formula & system & functional & remark & result \\
\hline
gas-phase dissociation Ga(OEt) → Ga + OEt & - & CCSD(T)//ωB97X-D3(BJ) & not checked against measurements; a structure keeps a stray imaginary mode & bond dissociation energy at 0 K 4.14 eV \\
H$_{3}$O⁺-promoted acid hydrolysis of the Si–N bond at the Si(OH)$_{2}$-NH unit of the silicon nitride model ring Si(OH)$_{2}$NH(SiH$_{2}$NH) in water & 3 further explicit waters, etchant at 1 mol/L, associative path & DLPNO-CCSD(T)/CBS//B3LYP-D4 plus ωB97M-V/SMD solvation & this method missed its lab check; ωB97M-V's Si-N barriers are far below those from measured etch rates & Gibbs energy barrier at 25 °C (largest rise from the reactants or any minimum reached first) 6.2 kJ/mol; log10 of the Eyring rate per bond in s⁻¹ (25 °C, 1 mol/L of etchant) 11.7 \\